DFT results

| Crystal | Symmetry | Case | Method | Remark | Result |
|---|---|---|---|---|---|
| MoO2I2(ads) → MoOI2(ads) + O(ads) on Mo(321) at an O precoverage of 10.8 nm⁻² | - | surface cell area 1.11 nm² | rev-vdW-DF2 | the barrier may be far too high, as the path may not begin at the reactant's lowest pose; the saddle has no imaginary mode on a rigid slab; the layer rearranges into a higher form than its reference, and a lower one may exist | transition-state Mo–O bond length for the bond being broken 2.43 Å; net Bader charge of the adsorbate at the transition state -1.54 e; zero-point energy correction to the forward activation energy -0.03 eV |
| the reaction CH2CHC* → CHCHC* + H* on Ir(100) | - | - | harmonic transition-state theory on optB88-vdW//rev-vdW-DF2 | the same calculation in rev-vdW-DF2 missed its lab check on barriers | log₁₀ of the forward rate constant kf (s⁻¹) at 200 °C 7.7; log₁₀ of the forward rate constant kf (s⁻¹) at 300 °C 8.6; log₁₀ of the forward rate constant kf (s⁻¹) at 400 °C 9.3; log10 kb (s⁻¹ per site, unit coverages) at 300 °C 6.5 |
| clean α-Al2O3(0001) surface | - | N atom (bonded to 2 C and Ta, and to Al of the surface; N-C 1.49 Å, N-Ta 2.22 Å, N-surface Al 1.99 Å) of intact adsorbed Ta(NMe2)5, areal coverage of 0.73 per square nanometer | r2SCAN+rVV10 | partly dissociated, with a bond stretched by over 18%; at best metastable, as a reacted form is lower | vertical position with respect to the top non-H surface atom prior to adsorption 2.4 Å |
| amorphous In-Ga-O with In:Ga = 1:2 | - | O atom (bonded to 1 In and 2 Ga; 3.71 Å from the defect) at an O vacancy (charge +2; the missing O was bonded to 1 In and 2 Ga; nearest metals Ga at 2.0 Å, Ga at 2.1 Å, In at 2.2 Å, Ga at 3.3 Å and Ga at 3.5 Å) | r2SCAN meta-GGA | such values missed their lab check; a learned potential made the glass | ¹⁷O NMR quadrupolar coupling parameter C_Q 5.34 MHz; asymmetry parameter η of the electric field gradient tensor 0.33 |
| RhCl2(ads) → RhCl(ads) + Cl(ads) on the Rh(100) surface | - | - | optB88-vdW//rev-vdW-DF2 | the same calculation in rev-vdW-DF2 missed its lab check | transition-state energy relative to the adsorbed reactant 0.20 eV |
| HfZrO4 | Pc | Mg on Hf's site next to W on Hf's site, polar orthorhombic phase, Hf and Zr in alternate (001) planes, charge 0 | r2SCAN meta-GGA | - | QTAIM charge of a single O atom 3.0 Å away from the defect centre -1.33 e; QTAIM charge of a single O atom 3.2 Å away from the defect centre -1.25 e; QTAIM charge of a single O atom 3.7 Å away from the defect centre -1.24 e; QTAIM charge of a single O atom 3.8 Å away from the defect centre -1.36 e; avg. Bader charge (2 O sites, 3.9 Å from defect center) -1.31 e; QTAIM charge of a single O atom 4.1 Å away from the defect centre -1.32 e |
| monoclinic IGZO | P2/m | O–O defect pair (O_{i}–O_{i}), ordered-cation model, N↑ − N↓ equivalent to 1 μB at q = -1 and 0 μB at q = -2 | HISS | one charge is never the lowest (negative U); the pair isn't bound at some charges; such barriers missed their lab check, and real ones can be far lower | classical barrier to electron trapping by the defect in charge state -1, from configuration-coordinate curves 0.00 eV; nonradiative electron capture barrier in the Marcus approximation, charge state -1 before capture 0.00 eV; Marcus hole-capture barrier, q = -2 0.22 eV |
| InGaZnO4 (R3m) with [Y_Zn] = 7.7×10²⁰ cm⁻³ (6.25% of all Zn sites) | - | crystal with separate Ga and Zn layers, neutral dopants in a periodic supercell, undoped r2SCAN lattice parameters, without SOC | r2SCAN meta-GGA | not checked against measurements | height of the Fermi level above the conduction band bottom for rigid-band doping of the pure crystal to the same free-electron density 1.000 eV; density of states at the Fermi energy for a rigid-band model of the pristine host with equal electron density 1.5e+21 per eV per cm³ |